| compound | system | theory | remark | result |
|---|---|---|---|---|
| c-Si | complex formed by substitutional As and substitutional C (AsSi–CSi), charge -1, C3v symmetry, local vibrational mode: the only one, 2-fold degenerate | HSE06 at r2SCAN's lattice | - | harmonic mode frequency ω (64-site supercell, Brillouin zone sampled at one point) 814 cm-1 |
| alpha-cristobalite SiO2 (101) surface carrying 4.9 × 10¹⁴ NH2/cm² | band of the rock of CH3 bonded to Si (the 2nd highest in wavenumber of 3 such; 2 modes per cell) at the reacting site after the step N-H* + SiMe3(NMe2) → N-SiMe3* + HNMe2, 1.6 nm² cell | rev-vdW-DF2 | such values missed their lab check in r2SCAN+rVV10; one of several forms of this termination; the product may have lower forms | mean harmonic wavenumber weighted by IR intensity 760 cm-1 |